[one-shot HSE06 on r2SCAN+rVV10 orbitals and geometries] isolated slab with 8 metal-atom layers built from bulk P42/nmc Hf0.5Zr0.5O2 in the (112) orientation, 5 H2O adsorbed on each side of the slab per 37 Å² cell, Hf and Zr on alternating planes, indexed to a 3.6 × 3.6 × 5.2 Å bulk cell (remark: not checked against measurements; it may have no barrier to the lower form; only metastable): formation energy relative to monoclinic P21/c bulk and gas-phase H2O at 0 K = -36.0 meV per cation